Computed values

- Ti3Hf4CN6 (R3m, No. 160), substitutional S impurity at the N site (site 2 of 6), S doping level: 5.56%: r²SCAN+SOC DOS near E_F (about ±0.4 eV) 0.345 states/eV per atom
- MgRh2Al (Fm-3m), neutral Mg vacancy, 32-atom cell, from the pure elements: DFT (r2SCAN) (remark: doubtful) defect formation energy 3.0 eV
- Sn2Ca4N, (001) surface slab, slab thickness of about 7 Å, surface indexed in the ordered cell: DFT-LDA theoretical band gap 0.0 eV
- Sb4Se4TeS (C2/m, No. 12): PET-MAD-S 1.6+D3(BJ) (machine-learned potential) G_H 20.61 GPa, VRH Young's modulus 52.22 GPa, largest normal-mode wavenumber at the simulation cell's Brillouin-zone center 212.2 cm-1, enthalpy of mixing ΔH_mix from the R-3m end members Sb2Se2Te and Sb2Se2S 20.97 meV per atom, Hill-averaged Poisson ratio 0.267
- ZnAu (P2_13, No. 198): vdW-DF3-opt1 (remark: doubtful) DOS near E_F (about ±0.2 eV) 0.250 states/eV per atom
- A15 IrTi3 (Pm-3n, No. 223): DFT (PBEsol) formation enthalpy -0.6 eV atom⁻¹
- YAgIn5 (P4/mmm), Al substituting for In (12-fold site), 10% Al: optPBE-vdW DOS near E_F (about ±0.4 eV) 0.416 states/eV per atom
- BaCa3Pd (P63/mmc), (10-10) surface, 14.1 Å film: PET-MAD-S 1.6 (machine-learned potential) surface energy 0.4 J/m^2